- TmAuS2 (R-3m): HSE06 (remark: 4f levels left out) calculated minimum direct band gap 3.56 eV